Calculated properties

Formula	Case	Theory	Remark	Polar displacement of the cations relative to the anions in the film's middle (in-plane magnitude) [Å]	Polar displacement of the cations relative to the anions in the film's middle (out-of-plane magnitude) [Å]
free-standing (100) slab of nonpolar orthorhombic (Pbcn) ZrO$_2$ with 6 cation layers	indexing cell: 5.0 × 5.6 × 5.2 Å, adsorbates: none	r2SCAN+rVV10	not checked against measurements; the Pbcn crystal isn't quite a minimum; it may have no barrier to the lower form; only metastable	0.045	0.016